Relaxed structures from a DFT study of O on P's site next to O on P's site in InP (F-43m)

They can include metastable forms, forms that only their symmetry keeps from distorting, and reference structures, such as a clean host or a free molecule. Many lattices were held, and may come from another functional. Learned potentials proposed many of the starting structures, and made any amorphous part.

A supercell with the defect (32 In, 2 O and 30 P atoms, charge +2), relaxed in r2SCAN:
64
Lattice="0 0 11.8134 0 11.8135 0 -11.8135 0 0" pbc="T T T"
In -5.882 0.017 0.025
In -0.001 0 0.001
In -8.908 2.947 0.059
In -2.964 8.918 0.055
In -2.896 3.058 0.196
P -10.498 1.541 1.548
P -4.415 1.517 1.534
P -7.404 4.44 1.468
P -4.37 7.322 1.473
P -10.327 7.416 1.509
P -7.376 10.363 1.509
P -1.489 10.425 1.546
O -1.771 4.131 1.776
In -2.895 5.711 2.849
In -8.91 0.051 2.951
In -0.386 2.942 2.965
In -5.967 2.952 2.954
In -8.908 5.849 2.96
In -5.853 8.855 2.954
In -0.071 8.859 2.951
In -2.886 0.177 3.067
O -1.731 1.708 4.198
P -7.409 1.466 4.441
P -10.498 4.36 4.366
P -4.414 4.372 4.388
P -1.489 7.284 4.358
P -7.377 7.351 4.405
P -10.344 10.308 4.402
P -4.375 10.391 4.435
In -2.886 2.84 5.73
In -2.964 8.803 5.841
In -8.909 2.958 5.855
In -5.882 5.88 5.887
In 0 5.906 5.906
In -8.829 8.833 5.905
In -5.915 11.806 5.914
In -11.643 11.631 6.09
P -4.375 1.472 7.329
P -1.489 4.36 7.295
P -10.344 1.506 7.412
P -7.375 4.398 7.358
P -10.336 7.377 7.378
P -4.427 7.372 7.369
P -7.384 10.333 7.387
P -1.545 10.335 7.385
In -8.822 5.907 8.825
In -2.965 5.851 8.802
In -11.804 8.878 8.841
In -8.83 0.001 8.888
In -2.964 0.066 8.918
In -5.853 2.952 8.865
In -0.071 2.956 8.862
In -5.891 8.866 8.852
P -10.327 4.397 10.305
P -7.382 7.394 10.326
P -1.535 7.412 10.308
P -10.337 10.343 10.343
P -4.427 10.349 10.347
P -7.378 1.502 10.369
P -1.489 1.548 10.436
P -4.37 4.434 10.398
In -11.577 6.162 11.559
In -5.916 5.923 11.798
In -8.822 8.896 11.812

A supercell with the defect (32 In, 2 O and 30 P atoms, charge +2), relaxed in HSE06:
64
Lattice="0 0 11.8134 0 11.8135 0 -11.8135 0 0" pbc="T T T"
In -5.885 0.018 0.022
In 0.001 0.002 0.002
In -8.816 8.9 0.002
In -8.909 2.948 0.058
In -2.961 8.919 0.061
In -2.905 3.055 0.198
P -4.43 1.52 1.527
P -7.406 4.441 1.465
P -4.371 7.324 1.473
P -10.323 7.422 1.507
P -7.374 10.367 1.51
P -1.49 10.432 1.55
P -10.502 1.546 1.55
O -1.801 4.122 1.785
In -8.91 0.054 2.949
In -2.904 5.708 2.853
In -0.405 2.947 2.959
In -5.974 2.953 2.954
In -8.909 5.847 2.959
In -5.853 8.857 2.955
In -0.073 8.859 2.952
In -2.902 0.188 3.059
O -1.784 1.75 4.156
P -7.41 1.464 4.442
P -10.502 4.356 4.361
P -4.43 4.38 4.388
P -7.375 7.348 4.402
P -1.49 7.282 4.356
P -10.33 10.295 4.403
P -4.374 10.392 4.436
In -2.901 2.848 5.717
In -2.961 8.802 5.84
In -8.91 2.957 5.853
In -11.812 5.905 5.905
In -5.885 5.885 5.89
In -8.818 8.822 5.907
In -5.915 11.802 5.918
In -11.574 11.565 6.155
P -4.373 1.471 7.327
P -1.49 4.357 7.288
P -10.33 1.504 7.425
P -7.374 4.397 7.353
P -10.335 7.376 7.377
P -4.423 7.372 7.37
P -7.381 10.329 7.391
P -1.54 10.325 7.396
In -2.961 5.847 8.8
In -8.817 5.905 8.82
In -11.802 8.871 8.849
In -8.819 0 8.898
In -2.961 0.067 8.918
In -5.852 2.951 8.862
In -0.074 2.955 8.861
In -5.884 8.865 8.857
P -10.323 4.399 10.297
P -7.382 7.394 10.326
P -1.536 7.413 10.307
P -10.335 10.343 10.345
P -4.422 10.351 10.35
P -7.375 1.505 10.371
P -1.49 1.55 10.438
P -4.371 4.434 10.395
In -11.548 6.191 11.529
In -5.914 5.924 11.796

A supercell with the defect (32 In, 2 O and 30 P atoms, charge +2), relaxed in PBEsol:
64
Lattice="0 0 11.8134 0 11.8135 0 -11.8135 0 0" pbc="T T T"
In -5.884 0.017 0.023
In 0.001 0 0
In -8.821 8.897 -0.001
In -8.907 2.948 0.06
In -2.964 8.919 0.056
In -2.899 3.054 0.2
P -10.494 1.539 1.547
P -4.423 1.516 1.534
P -7.402 4.442 1.465
P -4.371 7.324 1.473
P -10.321 7.421 1.51
P -7.375 10.364 1.509
P -1.489 10.427 1.545
O -1.778 4.128 1.779
In -2.899 5.708 2.853
In -8.909 0.049 2.952
In -0.388 2.94 2.967
In -5.973 2.952 2.954
In -8.906 5.848 2.959
In -5.852 8.856 2.954
In -0.071 8.859 2.95
In -2.889 0.179 3.067
O -1.731 1.704 4.202
P -7.41 1.464 4.443
P -10.495 4.361 4.367
P -4.423 4.372 4.39
P -1.489 7.283 4.358
P -7.377 7.352 4.403
P -10.34 10.303 4.402
P -4.377 10.391 4.436
In -2.889 2.84 5.728
In -2.964 8.802 5.84
In -8.91 2.955 5.857
In -5.883 5.883 5.889
In 0.001 5.907 5.906
In -8.829 8.831 5.906
In -5.916 11.803 5.917
In -11.64 11.623 6.097
P -4.376 1.471 7.329
P -1.489 4.361 7.293
P -10.34 1.505 7.417
P -7.376 4.398 7.356
P -10.336 7.378 7.377
P -4.427 7.373 7.369
P -7.384 10.332 7.388
P -1.549 10.331 7.389
In -8.822 5.908 8.823
In -2.964 5.851 8.801
In -11.802 8.88 8.841
In -8.829 0 8.889
In -2.964 0.067 8.918
In -5.852 2.953 8.864
In -0.071 2.957 8.862
In -5.891 8.866 8.852
P -10.321 4.397 10.3
P -7.382 7.396 10.325
P -1.538 7.418 10.302
P -10.335 10.343 10.343
P -4.427 10.351 10.346
P -7.377 1.504 10.368
P -1.489 1.548 10.437
P -4.37 4.433 10.396
In -11.567 6.175 11.546
In -5.913 5.926 11.794

A supercell with the defect (32 In, 2 O and 30 P atoms, charge +2), relaxed in RPBE:
64
Lattice="0 0 11.8134 0 11.8135 0 -11.8135 0 0" pbc="T T T"
In -5.886 0.02 0.028
In -8.889 2.954 0.059
In -2.973 8.905 0.053
In -2.867 3.03 0.206
P -10.466 1.52 1.533
P -7.375 4.432 1.475
P -4.352 7.301 1.489
P -10.325 7.405 1.505
P -7.37 10.35 1.509
P -1.474 10.405 1.524
P -4.383 1.495 1.563
O -1.71 4.104 1.802
In -2.866 5.7 2.876
In -0.047 8.861 2.95
In -8.907 0.021 2.956
In -5.95 2.935 2.971
In -0.283 2.926 2.981
In -8.889 5.848 2.953
In -5.858 8.828 2.953
In -2.876 0.086 3.079
P -7.416 1.463 4.443
O -1.519 1.492 4.415
P -4.384 4.343 4.412
P -10.467 4.375 4.386
P -1.485 7.299 4.363
P -7.401 7.365 4.418
P -10.42 10.381 4.413
P -4.395 10.359 4.45
In -0.131 0.121 5.784
In -2.877 2.828 5.821
In -8.907 2.952 5.885
In -11.812 5.924 5.907
In -5.887 5.879 5.887
In -2.959 8.802 5.871
In -8.89 8.89 5.885
In -5.925 11.805 5.915
P -10.419 1.494 7.338
P -1.475 4.382 7.316
P -1.536 10.409 7.31
P -4.395 1.455 7.361
P -7.371 4.398 7.37
P -10.339 7.392 7.377
P -4.438 7.369 7.378
P -7.406 10.34 7.38
In -8.888 0.025 8.831
In -8.83 5.913 8.826
In -2.971 5.856 8.816
In -5.914 8.871 8.849
In -0.006 8.941 8.779
In -2.959 0.034 8.918
In -5.857 2.955 8.889
In -0.047 2.955 8.858
P -10.326 4.4 10.315
P -7.382 7.388 10.333
P -1.54 7.451 10.271
P -10.337 10.345 10.326
P -7.398 1.491 10.355
P -1.485 1.543 10.42
P -4.351 4.418 10.418
P -4.439 10.341 10.352
In -11.604 6.174 11.545
In -11.81 0 11.794
In -5.9 5.921 11.798
In -8.83 8.896 11.806
